Ni(iPr-amd)2 adsorbed on Al/Ni-terminated NiAl(110) precovered with 21.9 Ni per nm², 1.64 nm² cell, iPr-amd: N,N'-diisopropylacetamidinate | rev-vdW-DF2 (remark: this method missed its lab check on clean surfaces; it binds differently on the clean surface) | ΔE_ads relative to the clean surface (positive = weaker adsorption) -2.50 eV
ZnO(0001) (wurtzite, hydroxylated, 5.6 bridging OH/nm²), surface Zn atom (bonded to 3 O; 1.4 Å below the adsorbate-free surface's top heavy atom) beside reacted SiH3(NiPr2) (split into C6H16NSi (on O) and H (on Zn)), adsorbed at an areal density of 0.92/nm² | PBEsol ΔSCF on r²SCAN+rVV10 geometries (remark: its lab check passed, but had no case like this; the slab has an unscreened polarization field; the slab's own field lowers the top's lines by roughly 0.2 eV against the substrate's; other products may be lower) | Zn 2p3/2 CLS relative to the substrate component 0.78 eV
C–H scission of CpH* to (Cp)* and H* over the RuAl(110) facet terminated by aluminum and ruthenium | RPBE//rev-vdW-DF2 | energy barrier for the surface reaction from the adsorbed initial state 0.59 eV | energy of the activated complex relative to the reactant in the gas phase -0.24 eV
diamond cubic Si (Fd-3m), S on Si's site next to interstitial N, charge 0, spin 1/2, about Cs symmetry, nucleus: S with 3 Si at 2.30 to 2.34 Å, part of the defect, 2.34 Å from the atom with the most spin | hybrid DFT (HSE06) (remark: the cell is far too small for this state; the isotropic part lacks core polarization) | ³³S hfcc a_iso 152 MHz | anisotropic ³³S hyperfine parameter b (A∥ = a + 2b) 2.92 MHz
Fd-3m Si_(1−x)Cd_x with x = 0.781% (3.9×10²⁰ substitutional Cd atoms per cm³), periodic neutral impurities, r2SCAN lattice of the undoped host, spin-orbit coupling neglected | LAK on r²SCAN geometries (remark: not checked against measurements; its carriers are neither clearly free nor bound) | dopant-induced CB edge shift (host-core reference) 0.033 eV | unfolded weight at the conduction band edge E_c 98 % | Cd share of the CB edge 0.6 % | spin splitting at the bottom of the conduction band (E_minority − E_majority) 0.009 eV
a-InGaZnO (In:Ga:Zn = 5:1:3), In atom (bonded to 6 O; 2.06 Å from the defect) at an O vacancy (charge +2; the missing O was bonded to 2 In and 2 Zn; nearest metals In at 2.1 Å, Zn at 2.2 Å, In at 2.6 Å, Zn at 2.8 Å and In at 3.4 Å) | HSE06 on r²SCAN geometries (remark: such values missed their lab check, which had only other elements; a learned potential made the glass) | ¹¹⁵In C_Q -85 MHz
amorphous In-Ga-Zn oxide (In:Ga:Zn = 4:1:1), H atom (neighbours In at 1.78 Å (which has 4 O), In at 1.93 Å (4 O); nearest O at 2.32 and 2.37 Å; H at 2.16 Å) at an O vacancy holding two H (charge 0; as two H on metals; the missing O was bonded to 3 In; nearest metals In at 2.1 Å, In at 2.2 Å, In at 2.2 Å, In at 3.0 Å and In at 3.4 Å) | LAK on r²SCAN geometries (remark: such values missed their lab check, which had only other elements; a learned potential made the glass) | C_Q(²H) 0.080 MHz | quadrupolar asymmetry 0.12
W on the Al sublattice at the Σ5 (310)[001] symmetric tilt GB of θ-phase CuAl₂, one solute per 0.91 nm² of boundary area | DFT (r2SCAN) (remark: not checked against measurements) | Rice-Wang strengthening energy per solute atom (positive = strengthening, negative = embrittling), solute left at its as-cleaved site 1.08 eV | change in the Griffith work of interfacial separation due to the solute (solute left at the site where cleavage finds it) 0.19 J/m² | segregation energy at the free surface without solute redistribution after cleavage, zero at a substitutional site in bulk CuAl₂ (negative = segregates) 0.53 eV
cleavage of Ti(CH₃)Cl* into Ti(CH₃)* + Cl* on an Al₃Ti(110) slab terminated by Al and pre-covered by 5.7 Al(CH₃) per nm², periodic surface cell of 1.4 square nanometres | r²SCAN+rVV10//rev-vdW-DF2 (remark: the same calculation in rev-vdW-DF2 missed its lab check on clean surfaces' barriers; the layer has a lower arrangement that the search missed; the barrier may be too high, as the path starts above the reactants' lowest state; the layer rearranges into a higher form than its reference, and a lower one may exist; the search may have missed a lower arrangement of the layer) | energy barrier for the surface reaction from the adsorbed initial state 1.03 eV | transition-state energy relative to that on the clean surface, both referenced to the gas phase 0.07 eV
amorphous In-Ga-O with In:Ga = 1:2, O atom (neighbours Ga at 1.86 Å (which has 4 O), Ga at 1.90 Å (5 O), In at 2.07 Å (5 O); 3.8 Å from the defect) at an O vacancy (charge 0; the missing O was bonded to 1 In and 2 Ga; nearest metals Ga at 1.7 Å, In at 1.8 Å, Ga at 2.4 Å, Ga at 3.4 Å and Ga at 3.4 Å) | HSE06 on r²SCAN geometries (remark: such values missed their lab check; a learned potential made the glass; it may ionize in a larger cell) | C_Q(¹⁷O) 5.37 MHz | quadrupolar asymmetry 0.09
hexagonal titanium silicocarbide (P6₃/mmc), vacancy-assisted manganese migration, substitutional on the Si site, paired with V_Si | DFT (r2SCAN) (remark: not checked against measurements; activation energies built on it missed their lab check) | migration energy in the (001) plane 0.75 eV | highest transition-state energy among the impurity hops, referenced to the ground-state impurity–vacancy complex 0.75 eV
Ge(100)-(2×1), with one SH and one H on each dimer, and every SH on the same side of the row, etch step (*Ge)2(*GeH)Ge(SH) + HCl(g) → (*Ge)2(*GeH)GeCl + H2S(g) (HCl replacing SH), at the Ge that starts bonded to S at 2.27, Ge at 2.45, Ge at 2.46 and Ge at 2.51 Å, whose 2.27 Å bond breaks, 1.28 nm² cell | r²SCAN+rVV10 (remark: its k-points omit Γ, so the gap may be too wide) | highest occupied orbital energy of the initial slab on the absolute vacuum scale -5.39 eV | E_LUMO (slab, before reaction, vs. vacuum) -4.02 eV | highest occupied eigenvalue of the reacted slab, referenced to the vacuum level, with no gas-phase products present -5.49 eV
Mo(C₆H₆)₂(ads) → Mo(C₆H₆)(ads) + C₆H₆(ads) on hexagonal MoSi₂(101̄1) (Si termination) | r²SCAN+rVV10//rev-vdW-DF2 (remark: the same calculation in rev-vdW-DF2 missed its lab check; DFT didn't follow the whole path) | energy barrier for the surface reaction from the adsorbed initial state 1.08 eV | energy of the activated complex relative to the reactant in the gas phase -0.29 eV
the gas-phase dissociative electron attachment e⁻ + GaMe2(hmds) → GaMe2⁻ + hmds, hmds: bis(trimethylsilyl)amido | r²SCAN-D4//ωB97X-D3(BJ) (remark: not checked against measurements) | thermodynamic threshold energy at 0 K 3.01 eV
CoSi₂(111) (bare, Si-Co-Si termination), Ti atom (in Br3Ti; bonded to 3 Br, and to 4 Si and 3 Co of the surface) of reacted TiBr4 (split into Br3Ti (on Co and Si) and Br (on Co and Si)), adsorbed at an areal density of 0.91/nm² | r²SCAN ΔSCF on r²SCAN+rVV10 geometries (remark: not checked against measurements; other products may be lower; less sure for a transition metal in a compound) | shift in Ti 2p3/2 core ionisation energy (binding energy plus adsorbate-free surface work function) relative to titanium attached to 4 Br in TiBr₄ gas -4.15 eV | Ti 2p3/2 binding-energy shift excluding final-state relaxation, with the pre-adsorption surface work function added (reference: Ti bonded to 4 Br in gas-phase TiBr₄) -0.88 eV | final-state (FS) term of the Ti 2p3/2 CLS (ref. Ti bound to 4 Br in TiBr₄ gas, adsorbate-free surface WF added) -3.27 eV
(101) face of alpha-cristobalite SiO₂ with 2.4 O-bound trimethylsilyl groups and 2.4 OH groups per square nanometre, C atom (in a molecule with no bond to the surface; bonded to 3 H and C; 2.2 Å above the adsorbate-free surface's top heavy atom) of intact adsorbed Hf(MeCp)2Me(OMe), adsorbed at an areal density of 0.61/nm² | PBEsol ΔSCF on r²SCAN+rVV10 geometries (remark: not checked against measurements; one of several forms of this termination) | core-level C 1s binding-energy shift (relative to C bonded to 3 H and C in gaseous Hf(MeCp)2Me(OMe)) -0.81 eV